With HSE06 hybrid DFT, we obtain for CeClMoO₄ (Pc, #7) a spin magnetic moment of Ce of 0.95 Bohr magnetons and a spin magnetic moment of Mo of 0.00 Bohr magnetons. Calculations on CePt (Cmcm, #63) with r2SCAN0 yield a spin magnetic moment of Ce of 1.06 Bohr magnetons. Calculations on CeRu2Si2 (I4/mmm) with BLYP yield a spin magnetic moment of Ce of 0.74 Bohr magnetons. As measured, CeS (Fm-3m) has an ordered moment of 0.57 μB (cubic, for Ce, 4.2 K). With revPBE+D3, we obtain for cerium monosulfide (Fm3̄m, #225) a spin magnetic moment of Ce of 0.00 Bohr magnetons. Calculations on CdCeCsSe₃ (Cmcm, #63) with revPBE+D3 yield a spin magnetic moment of Ce of 0.99 Bohr magnetons. With OFR2, we obtain for CeP₂S₇Tl₂ (P2₁/c, #14) a spin magnetic moment of Ce of 0.97 Bohr magnetons. With revPBE, we obtain for CeClO₄W (Pc, #7) a spin magnetic moment of Ce of 0.92 Bohr magnetons. In the lab, CeB6 (Pm-3m) shows an ordered moment of 0.7 μB (CaB6 type, for Ce, 1.3 K). With DFT (PBEsol), we obtain for cerium hexaboride (Pm3̄m, #221) a spin magnetic moment of Ce of 0.56 Bohr magnetons.